According to HSE06 on r2SCAN geometries, a Zn atom (neighbours O at 1.93, 2.07 and 2.17 Å; H at 1.59 Å; nearest metal Ga at 2.72 Å; 1.59 Å from the defect) at an O vacancy with one H 2.3 Å away (charge 0; as H on metal; the missing O was bonded to 1 Ga and 2 Zn; the metals nearest to the vacant site are Ga at 1.7 Å, Zn at 1.8 Å, Zn at 2.2 Å, Zn at 2.6 Å and Ga at 3.2 Å) in amorphous In-Ga-Zn-O (In:Ga:Zn = 1:3:6) (remark: not checked against measurements; a learned potential made the glass; the isotropic part lacks core polarization; this form is never the stable one in HSE06) has an A_iso(⁶⁷Zn) of -22.6 MHz, a ⁶⁷Zn hyperfine principal value (smallest in magnitude) of -11.7 MHz, an intermediate-magnitude principal value of the ⁶⁷Zn hyperfine tensor of -24.7 MHz and a ⁶⁷Zn hyperfine principal value (largest in magnitude) of -31.4 MHz.

According to r2SCAN on HSE06 geometries, a substitutional Y impurity at the Hf site paired with H at an interstitial site in o-HfO2 (Pca21) (charge -1, spin 1/2, about C1 symmetry, nucleus: Hf with 7 O at 2.01 to 2.27 Å and 1 H at 2.18 Å, 2.18 Å from the atom with the most spin) (remark: this charge is never the stable one; the electron may be partly the host's own; the isotropic part lacks core polarization) has an isotropic hyperfine coupling constant of ¹⁷⁷Hf of 19.1 MHz and a ¹⁷⁷Hf anisotropic hyperfine parameter b (A∥ = a + 2b) of 7.68 MHz.

According to optB88-vdW//rev-vdW-DF2, the surface reaction SiH2(CH3)2_ads → SiH2CH3_ads + CH3_ads over W(110) (remark: the same calculation in rev-vdW-DF2 missed its lab check; it probably has a faster way to split) has an energy barrier for the surface reaction from the adsorbed initial state of 0.47 eV and a transition-state energy referenced to the vapor-phase reactant of -1.68 eV.

According to RPBE//r2SCAN+rVV10, the etch step F2(g) → F (on 1 O) + F (on 2 Zn) (F2 breaking its F-F bond) on unpassivated surface of amorphous InGaZnO4 (cell area 1.16 nm²) (remark: not checked against measurements; one patch of a glass that a learned potential made) has an E_ads = E(surface + reactant) − E(surface) − E(reactant) of 0.25 eV.